First-principles data

InGaZnO<sub>4</sub> (P2/m, #10), F<sub>i</sub>–Li<sub>Zn</sub> center, alloy with ordered site occupancy | PBE0 (remark: Li_Zn–F_i(+2) can rearrange into a lower defect; Li_Zn–F_i can rearrange into a lower defect; F_i(+1) can rearrange into a lower defect; F_i can rearrange into a lower defect) | binding energy of the complex for Li<sub>Zn</sub><sup>•</sup> + F<sub>i</sub><sup>•</sup> -> (Li<sub>Zn</sub>-F<sub>i</sub>)<sup>••</sup> (positive = bound): 0.35 eV
monoclinic HfO2 (P21/c), N on O's site next to Si on Hf's site | HSE06 hybrid DFT | binding energy of the complex for N<sub>O</sub><sup>••</sup> + Si<sub>Hf</sub><sup>×</sup> -> (N<sub>O</sub>-Si<sub>Hf</sub>)<sup>••</sup> (positive = bound): 1.88 eV | binding energy of the complex for N<sub>O</sub>′ + Si<sub>Hf</sub><sup>×</sup> -> (N<sub>O</sub>-Si<sub>Hf</sub>)′ (positive = bound): 0.52 eV
diamond cubic Si, Sn<sub>Si</sub>–Se<sub>Si</sub> center | HSE06 hybrid DFT | binding energy of the complex for Se<sub>Si</sub><sup>••</sup> + Sn<sub>Si</sub><sup>×</sup> -> (Se<sub>Si</sub>-Sn<sub>Si</sub>)<sup>••</sup> (positive = bound): 0.34 eV | binding energy of the complex for Se<sub>Si</sub><sup>•</sup> + Sn<sub>Si</sub><sup>×</sup> -> (Se<sub>Si</sub>-Sn<sub>Si</sub>)<sup>•</sup> (positive = bound): 0.28 eV | binding energy of the complex for Se<sub>Si</sub><sup>×</sup> + Sn<sub>Si</sub><sup>×</sup> -> (Se<sub>Si</sub>-Sn<sub>Si</sub>)<sup>×</sup> (positive = bound): 0.23 eV
rock-salt MgO, H<sub>i</sub>–Ga<sub>Mg</sub> center | PBE0 | binding energy of the complex for Ga<sub>Mg</sub><sup>•</sup> + H<sub>i</sub><sup>•</sup> -> (Ga<sub>Mg</sub>-H<sub>i</sub>)<sup>••</sup> (positive = bound): -0.34 eV | binding energy of the complex for Ga<sub>Mg</sub><sup>•</sup> + H<sub>i</sub>′ -> (Ga<sub>Mg</sub>-H<sub>i</sub>)<sup>×</sup> (positive = bound): 1.13 eV | binding energy of the complex for Ga<sub>Mg</sub>′ + H<sub>i</sub>′ -> (Ga<sub>Mg</sub>-H<sub>i</sub>)′′ (positive = bound): 0.03 eV